DFT results

rhombohedral HfGeSe$_{3}$ in R$\bar{3}$, elements: metals by r²SCAN+rVV10 → ΔE for the lowest-energy site swap of two unlike atoms 0.49 eV
tetragonal Pd$_{2}$ZrCa in P4/mmm by DFT (r2SCAN) → ΔE for the lowest-energy site swap of two unlike atoms 1.03 eV
monoclinic CdAg$_{2}$SiSeS$_{3}$ in Cm by DFT (r2SCAN) → ΔE for the lowest-energy site swap of two unlike atoms 0.20 eV
monoclinic Mg$_{2}$La$_{2}$Sb$_{3}$ in C2/m by r²SCAN+rVV10 (remark: another defect is cheaper) → ΔE for the lowest-energy site swap of two unlike atoms 1.62 eV
hexagonal Cu$_{3}$Si in P6$_{3}$/mmc by DFT (r2SCAN) → ΔE for the lowest-energy site swap of two unlike atoms 0.65 eV
hexagonal SnCo in P6$_{3}$/mmc, elements: metals by DFT (r2SCAN) → ΔE for the lowest-energy site swap of two unlike atoms 2.34 eV
orthorhombic GaNi$_{9}$Y$_{2}$ in Cmmm by DFT (r2SCAN) → ΔE for the lowest-energy site swap of two unlike atoms 0.06 eV
cubic Rh$_{3}$Mg in Pm$\bar{3}$m, elements: metals by DFT (r2SCAN) → ΔE for the lowest-energy site swap of two unlike atoms 0.04 eV
Sc3SbSe2 in C2/c by r²SCAN+rVV10 → ΔE for the lowest-energy site swap of two unlike atoms 6.97 eV
hexagonal Sc3In in P63/mmc by DFT (r2SCAN) → ΔE for the lowest-energy site swap of two unlike atoms 1.67 eV
stannite InZn$_{2}$CuS$_{4}$ by DFT (r2SCAN) → ΔE for the lowest-energy site swap of two unlike atoms 0.26 eV
tetragonal Ni$_{4}$Fe in I4/m by DFT (r2SCAN) → ΔE for the lowest-energy site swap of two unlike atoms -0.04 eV